Computed values

| crystal | symmetry | theory | remark | energy relative to the P1 structure [meV/atom] |
|---|---|---|---|---|
| SiO₂ (silicon dioxide) | P6₂22, No. 180 | PBE+D2 | doubtful: it includes the strain energy of another functional's geometry | -44.01 |